Computed values

Ta$_5$VN$_6$ (Cm) by PET-OMAD-S (machine-learned potential) (remark: without LO-TO splitting) → highest zone-center phonon frequency 723 cm-1